{"compound": "IrZn2", "space_group": "Cmcm, orthorhombic", "method": "r2SCAN+rVV10", "ΔE_f [eV/atom]": -0.28}
{"compound": "Mg3As2", "space_group": "Ia-3", "method": "TASK", "computed band-gap energy [eV]": 2.60, "measured": "band gap = 2.6 eV (cubic)"}
{"compound": "TiPdPb", "space_group": "Pnma, orthorhombic", "system": "(100) surface plane", "method": "DFT-PBEsol", "E_vac − E_F [eV]": 4.32}
{"compound": "As2S3", "space_group": "C2/c, monoclinic", "method": "r2SCAN+rVV10", "total magnetic moment per atom [μB per atom]": 0.00}